Simulation summary

Formula  Symmetry  Method  Electronic permittivity  Lowest optical vibration at Γ [cm⁻¹]  Highest vibration at Γ, with the longitudinal shift [cm⁻¹]  Mean frequency of the polar vibrations [cm⁻¹]
Rb₂LiAlF₆  No. 225  PBEsol  2.22  110  604  151